Hf1 Se4 Sn1, sheet / HSE06 / calculated E$_g$ 0.44 eV
Al2 Ni2 Pt1 Ru1 [No. 99], neutral vacant ruthenium site, 24-atom cell, from the pure elements / AM05 (remark: doubtful: it includes the strain energy of another functional's geometry) / formation energy 1.22 eV
Al1 Cu1 Ni2 [No. 139] / LDA / near-Fermi-level density of states (DOS, window half-width ≈ 0.2 eV) 0.312 states/eV per atom / mean carrier speed at the Fermi energy 7.023 10⁵ m/s
Br1 H1 S1 Tl2 [No. 11] / r2SCAN / calculated E$_g$ 2.13 eV
Cr1 F6 Na1 Rb2 [No. 225], substitutional barium impurity at the rubidium site, 1 in 6 / PBEsol / total spin magnetic moment of the cell 10 Bohr magnetons / maximum atom-resolved spin moment 2.830 Bohr magnetons
Mo1 N1 Ta1 [No. 129], substitutional antimony impurity at the molybdenum site, 1 in 8 / r2SCAN-L / near-Fermi-level density of states (DOS, window half-width ≈ 0.4 eV) 0.290 states/eV per atom
S2 Sc5 (001) surface [No. 15], 6.2 Å film / HSE12s (remark: doubtful: it includes the strain energy of another functional's geometry) / γ$_{surf}$ 1.28 J/m2
Mn2 Zn5 [No. 15] / PET-OMat-S (machine-learned potential) (remark: not the ground state) / isotropic shear modulus μ (Hill approximation) 37.39 GPa / VRH-averaged elastic modulus E 96.54 GPa / Poisson's ratio ν$_H$ in the Hill approximation 0.291 / polycrystalline longitudinal sound velocity 4.163 km s⁻¹ / transverse elastic wave velocity in the polycrystal 2.261 km s⁻¹ / θ$_D$ from elastic constants 310.4 K
Eu2 O6 S1 [No. 15], neutral vacant oxygen site (site 3 of 3), 36-atom cell / r2SCAN / near-Fermi-level density of states (DOS, window half-width ≈ 0.4 eV) 0.377 states/eV per atom / spin polarization near the Fermi level 100 % / total spin magnetic moment of the cell 50 Bohr magnetons / maximum atom-resolved spin moment 6.224 Bohr magnetons
Co4 Mn1 Pt4 [No. 139] / PBEsol / E$_{form}$ -0.08 eV atom⁻¹
NbAu2 [P6/mmm], (10-10) surface, 8.0 Å film / MACE-MPA-0 (machine-learned potential) / γ$_{surf}$ 1.48 J/m2
Al2 As1 Ga2 Sb3 (010) surface [No. 8], 6.4 Å film / HSE06 / calculated minimum direct band gap 0.825 eV
Fe4 Pd1 Pt1 [No. 216] / HSE06 (remark: doubtful) / E$_{form}$ -0.22 eV atom⁻¹
Mo3 N4 Ti5 [No. 25], substitutional niobium impurity at the molybdenum site (site 1 of 3), 1 in 6 / r2SCAN / near-Fermi-level density of states (DOS, window half-width ≈ 0.4 eV) 0.625 states/eV per atom
Cd1 Se2 Te3 Zn4 [No. 8], substitutional antimony impurity at the tellurium site (next to 3 Cd and 1 Zn), 1 in 9 / r2SCAN (remark: doubtful: the moment doesn't fit the electron count, so bands are partly filled on this k-mesh) / total spin magnetic moment of the cell 0.556 Bohr magnetons / maximum atom-resolved spin moment 0.123 Bohr magnetons
Ca1 Ge6 Ni4 (001) surface [No. 121], 13.1 Å film / MACE-MPA-0 (machine-learned potential) / γ$_{surf}$ 0.82 J/m2
Ge1 O6 Si2 [No. 15] / r2SCAN / E$_{form}$ -2.58 eV atom⁻¹
Pb5CdS6 [P-3m1], (10-10) surface, 3.6 Å film / HSE06 / CBM depth below vacuum 3.36 eV
hexagonal zinc(II) sulfide, substitutional platinum impurity at the zinc site, 1 in 18 / HSE06 / substitution energy 3.12 eV
Ge1 Pd5 Ru1 Si2 (110) surface [No. 38], 3.5 Å film / HSE06 / near-Fermi-level density of states (DOS, window half-width ≈ 0.2 eV) 0.269 states/eV per atom
HfV5 [P2/m] / HSE06 / near-Fermi-level density of states (DOS, window half-width ≈ 0.4 eV) 1.088 states/eV per atom
InBi2Te4 [R-3m], sheet, 1 layer / HSE06+D3(BJ) / workfunction 4.78 eV
Ag4SnSiS2Te4 [Cm] / MS-B86bl / median energy of optical excitations 2.286 eV / enthalpy of mixing ΔH$_{mix}$ from the Cmc21 end members Ag$_2$SnSTe$_2$ and Ag$_2$SiSTe$_2$ -6.516 meV/atom
Br1 H1 S1 Zr1 [No. 160] / rVV10 / bulk modulus B$_0$ 46 GPa